Task: estimate the scalar-relativistic LDA result for an isolated neutral Se–I atom pair (lowest state found, E(AB) − E(A) − E(B)) (remark: not checked against measurements).
Answer: interatomic potential energy U(r) at r = 1.3 Å 62.14 eV, interatomic potential energy U(r) at r = 1.4 Å 40.91 eV, interatomic potential energy U(r) at r = 1.5 Å 26.19 eV, interatomic potential energy U(r) at r = 1.6 Å 16.03 eV, interatomic potential energy U(r) at r = 1.8 Å 4.380 eV and interatomic potential energy U(r) at r = 2 Å -0.765 eV

Q: What does scalar-relativistic ωB97M-V give for an isolated pair of neutral Sn and Ba atoms (lowest electronic state found, relative to the separate atoms) (remark: not checked against measurements)?
A: The interatomic potential energy U(r) at r = 0.35 Å is 9974.8 eV, the interatomic potential energy U(r) at r = 0.4 Å is 6980.3 eV, the interatomic potential energy U(r) at r = 0.45 Å is 5008.9 eV, the interatomic potential energy U(r) at r = 0.5 Å is 3688.9 eV, the interatomic potential energy U(r) at r = 0.6 Å is 2050.3 eV and the interatomic potential energy U(r) at r = 0.7 Å is 1219.7 eV.

Q: What does scalar-relativistic MP2 give for an isolated neutral V–Kr atom pair (lowest state found, E(AB) − E(A) − E(B)) (remark: not checked against measurements)?
A: The interatomic potential energy U(r) at r = 0.9 Å is 194.2 eV, the interatomic potential energy U(r) at r = 1 Å is 125.3 eV, the interatomic potential energy U(r) at r = 1.1 Å is 82.89 eV, the interatomic potential energy U(r) at r = 1.2 Å is 55.39 eV, the interatomic potential energy U(r) at r = 1.3 Å is 37.22 eV and the interatomic potential energy U(r) at r = 1.4 Å is 25.20 eV.

Task: estimate the scalar-relativistic Hartree-Fock result for an isolated pair of neutral He and Ni atoms (lowest electronic state found, relative to the separate atoms) (remark: not checked against measurements).
Answer: interatomic potential energy U(r) at r = 1.2 Å 5.163 eV, interatomic potential energy U(r) at r = 1.3 Å 3.723 eV, interatomic potential energy U(r) at r = 1.4 Å 2.797 eV, interatomic potential energy U(r) at r = 1.5 Å 2.177 eV, interatomic potential energy U(r) at r = 1.6 Å 1.741 eV and interatomic potential energy U(r) at r = 1.8 Å 1.163 eV

Task: estimate the scalar-relativistic PBE0 result for an isolated neutral Sc–Pt atom pair (lowest state found, E(AB) − E(A) − E(B)) (remark: not checked against measurements; lacks spin-orbit coupling, which matters here).
Answer: interatomic potential energy U(r) at r = 1 Å 141.8 eV, interatomic potential energy U(r) at r = 1.1 Å 86.23 eV, interatomic potential energy U(r) at r = 1.2 Å 51.83 eV, interatomic potential energy U(r) at r = 1.3 Å 30.31 eV, interatomic potential energy U(r) at r = 1.4 Å 16.71 eV and interatomic potential energy U(r) at r = 1.5 Å 8.113 eV

Q: What does scalar-relativistic Hartree-Fock give for an isolated neutral Ge–As atom pair (lowest state found, E(AB) − E(A) − E(B)) (remark: not checked against measurements)?
A: The interatomic potential energy U(r) at r = 2 Å is -0.114 eV.

Task: estimate the scalar-relativistic MP2 result for an isolated neutral Cr–Ga atom pair (lowest state found, E(AB) − E(A) − E(B)) (remark: not checked against measurements).
Answer: interatomic potential energy U(r) at r = 1.3 Å 25.07 eV, interatomic potential energy U(r) at r = 1.4 Å 16.06 eV, interatomic potential energy U(r) at r = 1.5 Å 11.50 eV, interatomic potential energy U(r) at r = 1.6 Å 7.562 eV, interatomic potential energy U(r) at r = 1.8 Å 2.985 eV and interatomic potential energy U(r) at r = 2 Å 0.702 eV

Task: estimate the scalar-relativistic Hartree-Fock result for an isolated neutral Ti–In atom pair (lowest state found, E(AB) − E(A) − E(B)) (remark: not checked against measurements).
Answer: interatomic potential energy U(r) at r = 0.6 Å 1033.7 eV, interatomic potential energy U(r) at r = 0.7 Å 592.3 eV, interatomic potential energy U(r) at r = 0.8 Å 360.3 eV, interatomic potential energy U(r) at r = 0.9 Å 231.3 eV, interatomic potential energy U(r) at r = 1 Å 153.9 eV and interatomic potential energy U(r) at r = 1.1 Å 104.6 eV